melt-quenched amorphous InGaZnO₄ (quench rate 270 K/ps), Zn atom (neighbours O at 1.94, 2.07 and 2.08 Å; nearest metal In at 2.82 Å; 1.66 Å from the defect) with the most spin in its sphere at an O vacancy with one H 3.0 Å away (charge 0; as H on metal; the missing O was bonded to 1 In, 1 Ga and 1 Zn; the metals nearest to the vacant site are Zn at 1.7 Å, In at 2.1 Å, Ga at 2.5 Å, Zn at 3.2 Å and Zn at 3.5 Å) by HSE06 on r²SCAN geometries (remark: a learned potential made the glass; this form is never the stable one in HSE06) → s-like net spin within the atom's PAW radius 0.092 electrons, p-electron spin moment of the atom within its PAW sphere 0.061 electrons, d spin density integrated over the atom's PAW sphere 0.002 electrons